When the (11-20) face of hexagonal HfZr2TiN4 (space group P-6m2) (d_slab = 7.7 Å) is calculated with r2SCAN+SOC (remark: doubtful: it includes the strain energy of another functional's geometry), the surface energy σ is 2.6 J m⁻².
When Pt substituting for Cu in PdCu4Sb (space group F-43m) (1 in 16) is calculated with PET-OMat-S (machine-learned potential), the substitutional energy is -0.3 eV.
We ran r²SCAN on Ta4AuC2As (space group P-6m2) and found that its cell parameter a is 3.257 Å, its lattice constant c is 12.62 Å, its density ρ is 14.61 g/cm³, its average nearest-neighbor distance ⟨dNN⟩ is 2.334 Å and its separation of the closest pair of atoms is 2.181 Å.
When P_{N} (site 4 of 4) in rhombohedral Hf2Ti5N7 (space group R-3m) (14.3% P-doped) is calculated with SCAN+rVV10, the DOS within ~0.4 eV of EF is 0.418 states/eV per atom.
We ran sX-LDA on a two-dimensional crystal of Mo2SeS3 and found that its theoretical E_gap is 1.9 eV.
When ScZrGa4 (space group Imm2) is calculated with rev-vdW-DF2, the DOS within ~0.4 eV of EF is 0.417 states/eV per atom.
When Ir substituting for Co in Hf3Co2Cu3 (space group P31m) (1 in 6) is calculated with AM05, the DOS within ~0.4 eV of EF is 0.742 states/eV per atom.
We ran HSE06 on tetragonal WRu5Al4 (space group P4/mmm) and found that its DOS within ~0.2 eV of EF is 0.464 states/eV per atom.